Calculated properties

We ran optB86b-vdW on orthorhombic yttrium iodide (YI₃) (Cmcm) and found that its calculated E_g is 1.66 eV. We ran r2SCAN on cubic Co-Ni-Al compound CoNiAl₂ (Fm3̄m) and found that its average formation energy E_f for a vacancy set is 1.22 eV. We ran r2SCAN on Sr2CoO4 (I4/mmm) and found that its enthalpy of formation is -2.29 eV/atom. When the (101̄1) surface of hexagonal close-packed ruthenium is calculated with PBE, the work function φ is 4.92 eV. As measured, Ru (hcp, P63/mmc) has a work function of 4.71 eV (298 K). When tetragonal PaIr₃B₂ (protactinium iridium boride) (P4/mmm) is calculated with r2SCAN, the enthalpy of formation is -0.31 eV/atom. When the Mg point defect in the Al₁₃Ga₂₃N₃₆ host is calculated with HSE06 level and multiphonon plus radiative capture, with detailed balance, the DLTS peak position is 174 K. When TlNiF7 (P21) is calculated with r2SCAN+U, the enthalpy of formation is -1.71 eV/atom. When chalcopyrite silver aluminum selenide is calculated with r2SCAN+rVV10, the theoretical density is 5.01 g/cm³, the energy above the convex hull of competing phases is -39 meV per atom and the crystal binding energy relative to isolated atoms is 3.79 eV/atom. Experiment gives it a density of 5.07 g/cm³ (chalcopyrite, X-ray). We ran r2SCAN on trigonal KNaBa₂V₂O₈ (P3̄m1) and found that its enthalpy of formation is -2.83 eV/atom. We ran r2SCAN on the (3 1 0) surface of kappa-Co₃AlC and found that its E_surf is 2.33 J/m². We ran VASP (PBEsol with hybrid band edges) on ZnTe, doped with 10^20.5 cm⁻³ Li, grown at 1000 °C with anion share 1 (remark: in holes, at the solubility limit) and found that its log₁₀(doping limit/cm⁻³) is 18.93. When tetragonal Ni-Pt-Be compound Ni₅PtBe₄ (P4/nmm) is calculated with PBE, the atomic volume is 9.8 Å³ per atom. We ran r2SCAN on trigonal rubidium aluminum molybdate (RbAlMo₂O₈) (P3̄m1) and found that its calculated E_g^dir is 4.36 eV. When K2CN2 (C2/m) (face: (0 0 1)) is calculated with r2SCAN, the A({001})/A_total from the Wulff construction is 34 %. When the TiC/AlN/GaN structure under −1.2% strain with a 13-monolayer AlN barrier and In in channel plane 2 is calculated with our DFT code (LDA) (remark: planes in order from the GaN), the sheet carrier density is 20.5 10¹²/cm², the average barrier height is 2.36 eV, the buckling of the flattest nitride plane is 0.56 angstrom, the depth of the two-dimensional electron system (2DES) is 3.46 angstrom and the intersubband energy separation ΔE is 0.967 eV. We ran VASP (PBEsol, Makov-Payne) on the O point defect in the Al₁₂Ga₃₆N₄₈ host and found that its depth of the (+1/−1) charge-state transition level is -0.708 eV and its optical ionization energy is 0.617 eV. When 1100 °C-grown Si with 10^18/cm³ B doping is calculated with VASP (PBEsol), the decimal logarithm of the hole number density per cubic centimetre is 17.96, the acceptor ionisation energy is 0.0263 eV and the dopant chemical potential relative to saturation is -0.718 eV. We ran the study of a defect in HSE06 (on r2SCAN+rVV10's structures) on an interstitial H atom in rhombohedral K₃AsSe₄ (R3c) and found that its depth of the defect donor level from the conduction band edge (HSE06 hybrid functional) is 0.75 eV, its HSE06 defect acceptor level above the VBM is 1.32 eV and its deepest defect level from the nearest band edge (HSE06) is 0.75 eV. We ran Quantum ESPRESSO (PBE, unrelaxed) on the compound AuIn₂ (C₁) with indium richness equal to 1 and found that its area fraction of {100} facets is 31.1 %, its fraction of the surface made up of the dominant crystal faces is 59.4 % and its average electronic work function (EWF) is 4.04 eV. We ran our DFT code (PBEsol) on InSe: monolayer InSe with 3 S added and 1 Se removed, structure 3219b1 and found that its E − E_start is 0.04 eV. When monoclinic Cu-Ga compound Cu₅Ga (C2/m) is calculated with r2SCAN, the enthalpy of formation is -0.07 eV/atom. When tetragonal niobium monosulfide (NbS) (P4/nmm) is calculated with r2SCAN, the calculated E_g is 0.00 eV. We ran RPBE on orthorhombic Zr-Ti-Ga compound ZrTi₂Ga (Cmcm) (compare: mixture) and found that its V_0 (RPBE) is 19.00 Å³ per atom, its ΔE_f (RPBE) is -0.315 eV/atom and its highest RPBE on-site magnetic moment is 0.00 Bohr magnetons. When orthorhombic nickel diphosphide (NiP₂) (Pnnm) (no spin) is calculated with r2SCAN, the theoretical density is 4.87 g/cm³, the crystal binding energy relative to isolated atoms is 4.24 eV/atom and the DOS(E_F) is 0.187 per eV per atom. In experiments on NiP2 (phase not stated), the density is 4.7 g/cm³ (synthesised at 65 kbar).